Calculated properties

HSE06@PBE run on monoclinic ZrO2(001) surface, slab thickness = 10.6 Å finished: electron affinity = 2.6 eV [observed: ZrO2 (phase not stated): electron affinity 2.4 eV]
vdW-DF-cx run on GeSiO4 (space group Cmmm), (010) surface, 9.3 Å film finished: electron affinity = 6.0 eV
r²SCAN+rVV10 run on monoclinic As2Se3 (space group #12), 2D sheet, 2L finished: electron affinity = 4.4 eV
GGA-PBEsol run on hexagonal NaSnN(11-20) surface (space group #186), slab thickness = 6.6 Å finished: electron affinity = 2.7 eV
LDA run on rhombohedral GeSb2SeTe3 (space group #160), 2D sheet, 2L (remark: doubtful: the k-points may have missed a band edge, or a crossing of bands) finished: electron affinity = 3.8 eV
r²SCAN run on Al2PSb (space group R3m), (11-20) surface, 16.6 Å film finished: electron affinity = 4.2 eV
LDA run on rhombohedral GeTiO3 (space group #148), 2D sheet, 2L (remark: doubtful: the cells may differ in a second way, such as a distortion that only some of them made, so their differences needn't come from the stated change) finished: electron affinity = 4.3 eV
GGA-PBE run on cubic InN(110) surface, slab thickness = 3.6 Å finished: electron affinity = 4.3 eV [observed: InN (P63mc): electron affinity 5.8 eV (approximate value)]
HSE06@PBE run on tetragonal Al3PAs2(100) surface (space group #119), slab thickness = 4.0 Å finished: electron affinity = 3.4 eV
r²SCAN run on hexagonal Mg2PCl(11-20) surface (space group #187), slab thickness = 9.0 Å finished: electron affinity = 2.8 eV
HSEsol run on BiSbSeTe2, sheet (remark: doubtful) finished: electron affinity = 4.9 eV
HSE06@PBE run on trigonal ordered Mg0.5Cd0.5S0.5Te0.5(11-20) surface (space group #156), slab thickness = 8.6 Å finished: electron affinity = 3.6 eV
r²SCAN run on LiGaSe2 (space group I-42d), (110) surface, 4.2 Å film finished: electron affinity = 3.4 eV
GGA-PBE run on cubic AlN(110) surface (space group #216), slab thickness = 20.1 Å finished: electron affinity = 2.9 eV [observed: AlN (wurtzite, P63mc): electron affinity 1.9 eV (298 K)]
r²SCAN+rVV10 run on ilmenite-type MgSiO3(0001) surface, slab thickness = 9.1 Å finished: electron affinity = 0.8 eV
HSE06@PBE run on InGa2P3 (space group P3m1), (11-20) surface, 7.9 Å film finished: electron affinity = 3.8 eV
GGA-PBE run on rhombohedral ordered Mg0.5Zn0.5O(10-10) surface (space group #166), slab thickness = 4.4 Å finished: electron affinity = 3.3 eV
r²SCAN+D3(BJ) run on orthorhombic Sb2Se3 (space group #62), 2D sheet, 2L finished: electron affinity = 4.2 eV [observed: Sb2Se3 (Pnma): electron affinity 4.15 eV]
TPSS run on orthorhombic TiO2(001) surface (space group #62), slab thickness = 9.0 Å finished: electron affinity = 3.8 eV [observed: TiO2 (rutile, P42/mnm): electron affinity 4 eV (single crystal, vacuum-reduced n-type, derived using Au work function 4.9 eV, Au Schottky barrier height)]
HSE03 run on ordered GeS0.5Se0.5, 2D sheet finished: electron affinity = 3.1 eV
HSE run on BaSrBiCl (space group P4/mmm), (110) surface, 13.2 Å film finished: electron affinity = 2.7 eV
LDA run on monoclinic HfSSe (space group #10), 2D sheet, 3L finished: electron affinity = 5.5 eV
GGA-PBE run on rhombohedral ordered HgS0.5Te0.5(11-20) surface (space group #160), slab thickness = 8.8 Å finished: electron affinity = 4.4 eV
LDA run on Ge5Si2C (space group P3m1), (11-20) surface, 9.4 Å film finished: electron affinity = 4.7 eV